First-principles data

Task: estimate the r²SCAN result for As on Ga's site next to a vacancy of Ga in zinc-blende GaAs in F-43m (charge -1, atom: As with 4 As at 2.49 to 2.51 Å, part of the defect).
Answer: Bader charge of As (ground state) 0.06 e and change in the Bader charge of As (from the perfect crystal) 0.73 e